crystal	space group	functional	remark	result
ZrRu(110)/HfS₂(0001) contact	-	r2SCAN+rVV10 with HSE06 band edges	this method failed a lab check: a barrier's change between two metals on one substrate	φ_Bn 0.226 eV; φ_Bp 1.62 eV
I4/mmm Ca2ZnN2(001) on Fd-3m Y2Ti2O7(100)	-	r2SCAN+rVV10	-	work of separation 1.17 J/m^2; minimum distance across the interface d_min 1.98 Å; interface dipole (ID) -2.45 eV
Cu(111) deposited on Ba₃Nb₂O₈(0001)	-	r2SCAN+rVV10	this method failed a lab check: work of separation	work of separation 0.461 J/m^2
MnCo₂Ga₈	Cmmm	r2SCAN	the magnetic order is undecided	net magnetization 0.00 Bohr magnetons per atom
Pbcn Mo2C(010) on R-3m MgCN2(01-12)	-	r2SCAN+rVV10	this method failed a lab check: work of separation	work of separation 1.35 J/m^2
PtIn₂(111)/InSe(0001) (P6₃/mmc) contact	-	r2SCAN+rVV10 with HSE06 band edges	this method failed a lab check: a barrier's change between two metals on one substrate	φ_Bn -0.280 eV; φ_Bp 1.40 eV
Pt(111) deposited on In₄Se₃(010)	-	r2SCAN+rVV10	-	minimum distance across the interface d_min 2.37 Å; interface dipole (ID) 1.43 eV
ErMg(100)/Ba₂OTe(001) contact	-	r2SCAN+rVV10 with HSE06 band edges	this method failed a lab check: a barrier's change between two metals on one substrate; 4f levels left out	φ_Bn -0.144 eV; φ_Bp 2.56 eV
MoNi/ZrO₂ interface	-	r2SCAN with HSE06 band edges	a learned potential made the glass; doubtful	φ_Bp 3.71 eV
Pt₃Sr/SiO₂ interface	-	r2SCAN	a learned potential made the glass	effective gate work function φ_m,eff 3.35 eV; separated-electrode WF 2.26 eV; work of adhesion W_ad for rigid separation 1.38 J/m^2
BiOCl monolayer supported on HfSiS	-	r2SCAN+rVV10	-	work of adhesion W_adh for rigid separation 0.232 J/m^2; vertical separation d_z at the interface 3.23 Å; WF of the contact 4.74 eV; change in vacuum level upon adsorption of the 2D material -0.00828 eV
trigonal Si₃N₄(10-10) with a Ca₃WO₆(010) overlayer	-	r2SCAN+rVV10 with HSE06 band edges	-	band offset VBM(Ca₃WO₆) − VBM(Si₃N₄) -2.21 eV; band offset CBM(Ca₃WO₆) − CBM(Si₃N₄) -3.73 eV
Ga₂AsSb(110) contacted by Mo	-	r2SCAN	-	interfacial energy per unit area (γ_int) 1.33 J/m^2
KAuO₂(010) deposited on Zn₂SnO₄(001) [spinel (100)]	-	r2SCAN+rVV10	-	work of separation 1.06 J/m^2; minimum distance across the interface d_min 2.25 Å; interface dipole (ID) -3.86 eV
SrMg₂Bi₂(0001) with a Xe(111) overlayer	-	r2SCAN+rVV10 with HSE06 band edges	-	band offset VBM(Xe) − VBM(SrMg₂Bi₂) -4.79 eV; band offset CBM(Xe) − CBM(SrMg₂Bi₂) 1.62 eV
YPt₃(110) deposited on Co₂FeGa(110)	-	r2SCAN+rVV10	-	work of separation 4.46 J/m^2; minimum distance across the interface d_min 2.50 Å; contact potential difference Φ(YPt₃) − Φ(Co₂FeGa) 0.317 eV
Fm-3m LiI(100) on P63mc CdSe(10-10)	-	r2SCAN+rVV10	-	work of separation 0.335 J/m^2; minimum distance across the interface d_min 2.52 Å; interface dipole (ID) -0.620 eV
LaTe(100) deposited on YScO₃(100)	-	r2SCAN+rVV10	this method failed a lab check: work of separation	work of separation 0.944 J/m^2
MoSTe/Mo₀.₂₅W₀.₇₅Te₂ heterobilayer	-	HSE06 with r2SCAN's spin-orbit shift	-	calculated bandgap of Mo₀.₂₅W₀.₇₅Te₂ 1.22 eV; calculated bandgap of MoSTe 1.49 eV
LiPb(10-11) deposited on Pd₇Se₂(001)	-	r2SCAN+rVV10	-	work of separation 2.17 J/m^2; minimum distance across the interface d_min 2.71 Å; contact potential difference Φ(LiPb) − Φ(Pd₇Se₂) -0.888 eV
InGaP (In content 37.5%)/InAlP (In content 56.25%) interface (substrate: GaAs(001))	-	HSE06 with spin–orbit coupling	-	band offset CBM(In₀.₅₆₂₅Al₀.₄₃₇₅P) − CBM(In₀.₃₇₅Ga₀.₆₂₅P) 0.00264 eV; band offset VBM(In₀.₃₇₅Ga₀.₆₂₅P) − VBM(In₀.₅₆₂₅Al₀.₄₃₇₅P) 0.249 eV; calculated bandgap of In₀.₃₇₅Ga₀.₆₂₅P 1.95 eV; calculated bandgap of In₀.₅₆₂₅Al₀.₄₃₇₅P 2.20 eV
CoPt(100) deposited on InSb(110)	-	r2SCAN+rVV10	-	minimum distance across the interface d_min 2.61 Å; interface dipole (ID) 0.420 eV
Li(100) deposited on Mg₂SiO₄(100)	-	r2SCAN+rVV10	this method failed a lab check: work of separation	work of separation 1.23 J/m^2
GeSe/phosphorene heterobilayer	-	r2SCAN+rVV10 with HSE06 band edges	-	band offset CBM(GeSe) − CBM(phosphorene) 0.612 eV
Na(110) deposited on Ta₅N₆(10-10), lattice match 2	-	r2SCAN+rVV10	-	work of separation 1.52 J/m^2; minimum distance across the interface d_min 2.27 Å; contact potential difference Φ(Na) − Φ(Ta₅N₆) -1.16 eV
Lu₂O₃(110) with a LiO(11-20) overlayer	-	r2SCAN+rVV10 with HSE06 band edges	-	band offset VBM(LiO) − VBM(Lu₂O₃) 0.0879 eV; band offset CBM(LiO) − CBM(Lu₂O₃) -1.27 eV
LaPt₂(111) deposited on VIr₃(111)	-	r2SCAN+rVV10	-	work of separation 3.82 J/m^2; minimum distance across the interface d_min 2.72 Å; contact potential difference Φ(LaPt₂) − Φ(VIr₃) -1.50 eV
rhombohedral MoS₂(0001) with a RbNdSe₂(0001) overlayer	-	r2SCAN+rVV10 with HSE06 band edges	4f levels left out	band offset VBM(RbNdSe₂) − VBM(MoS₂) 0.997 eV; band offset CBM(RbNdSe₂) − CBM(MoS₂) 2.09 eV
TiN(001) on Si-ended La2SiO5(010) (X1 oxyorthosilicate structure)	-	r2SCAN+rVV10 with HSE06 band edges	-	φ_Bn 1.20 eV
Cd(0001) deposited on Na₂O(111), lattice match 2	-	r2SCAN+rVV10	-	minimum distance across the interface d_min 2.29 Å; interface dipole (ID) 2.06 eV
hexagonal NbN(10-10) deposited on FeB(001), lattice match 2	-	r2SCAN+rVV10	-	work of separation 2.55 J/m^2; minimum distance across the interface d_min 1.44 Å; contact potential difference Φ(NbN) − Φ(FeB) 0.775 eV
Fm-3m SrS(100) on Pm-3m BaSnO3(100), fit 2	-	r2SCAN+rVV10	-	work of separation 0.762 J/m^2; minimum distance across the interface d_min 2.56 Å; interface dipole (ID) -0.290 eV